Calculated properties

Mg2ZnN2 (I4/mmm), (100) surface, 7.8 Å film
functional: DFT-PBEsol
calculated band gap: 0.00 eV

Au2Cu3InSn6 (R-3, rhombohedral)
functional: hybrid DFT (HSE06)
calculated band gap: 0.00 eV

NbNi6In (P4/mmm, tetragonal)
functional: PBEsol+DMFT
calculated band gap: 0.00 eV

(010)-oriented IrSbP surface (P21/c, monoclinic), 9.3 Å film
functional: sX-LDA
calculated band gap: 0.00 eV

(11-20)-oriented PtPdNi2 surface (R-3m, rhombohedral), 8.0 Å film
functional: WC
calculated band gap: 0.00 eV

Sn3AsTe2 (C2/m, monoclinic)
functional: vdW-DF3-opt1
calculated band gap: 0.00 eV

Sc6Ir3RhCu2 (Cm)
functional: DFT (LDA)
calculated band gap: 0.00 eV

HfAuIn (I4/mmm), (110) surface, 7.2 Å film
functional: HSE12
calculated band gap: 0.00 eV